crystal	system	method	remark	reaction energy per molecule (from the uncoated surface and the gas, negative if favourable) [eV]
Rh(111) (clean surface)	ordered monolayer of the phosphonic acid C11H26NO3P (R-PO(OH)2 → RPO3H* + ½ H2, R = 11-aminoundecyl), 3.22 molecules per square nanometre, with 1 in the computational cell	optB88-vdW on rev-vdW-DF2 geometries	not checked against measurements	-2.88
pristine (1-102) face of the α polymorph of Al2O3	ordered monolayer of the alcohol C10H5F17O (R-OH → RO* + H*, R = 1H,1H,2H,2H-perfluorodecyl, H* on a surface anion), 2.74 molecules per square nanometre, with 2 in the computational cell	optB88-vdW on rev-vdW-DF2 geometries	not checked against measurements	-2.96